Computed values

formula  case  method  remark  maximum energy along the proposed reaction path, relative to the gas-phase reactant [eV]
reaction Al(CH3CH(CH2)CH3)3* → Al(CH3CH(CH2)CH3)2* + CH3CH(CH2)CH3* on Al-terminated θ-CuAl2(001) precovered with 1.1 iPr-amd per nm²  1.83 nm² cell, iPr-amd: N,N'-diisopropylacetamidinate  RPBE//rev-vdW-DF2  the layer rearranges into a higher form than its reference, and a lower one may exist; the barrier may be far too high, as the top wasn't joined to the reactant; any barrier to entering the layer is left out; no saddle, as the path falls straight to the products  2.92
the reaction RuO4* → RuO3* + O* on Ru/Si-terminated CsCl-type RuSi(110) precovered with 14.4 Si per nm²  0.97 nm² cell  RPBE//rev-vdW-DF2  the surface itself rearranges; the barrier may be far too high, as the top wasn't joined to the reactant; no saddle, as the path falls straight to the products; further bonds break past the saddle  -5.81